DFT results

Task: estimate the HSEsol result for Ba2AgP (Fm-3m).
Answer: theoretical least direct gap 0.85 eV and density 5.71 g/cm³

Task: estimate the r²SCAN+U result for Na2VCl4 (Cmmm).
Answer: theoretical least direct gap 3.11 eV

Q: What does r²SCAN+rVV10 give for KOH·3H2O (#35)?
A: The theoretical least direct gap is 5.09 eV.

Q: What does HSE06 give for PtPdS2 (#53)?
A: The theoretical least direct gap is 1.26 eV.

Task: estimate the HSE06 result for CsCl-type CsF (#221).
Answer: theoretical least direct gap 7.99 eV

Task: estimate the HSE06 result for Nb3Ra2RbO10 (#1).
Answer: theoretical least direct gap 4.11 eV and density 6.73 g/cm³

Task: estimate the HSE06 result for MoHgPbO5 (#15).
Answer: theoretical least direct gap 3.94 eV

Task: estimate the HSE06 result for NiCaO3 (#62).
Answer: theoretical least direct gap 0.77 eV

Q: What does r2SCAN give for CuLuO2 (#166)?
A: The theoretical least direct gap is 2.98 eV.

Q: What does r²SCANh give for CaHfO3 (Cmcm)?
A: The theoretical least direct gap is 4.68 eV, the density is 7.15 g/cm³ and the energy above competing phases is 67 meV/atom.

Task: estimate the HSE06 result for PdTlCl3 (#63).
Answer: theoretical least direct gap 2.30 eV and density 5.51 g/cm³

Task: estimate the HSE06 result for PbGeF6 (#148).
Answer: theoretical least direct gap 7.53 eV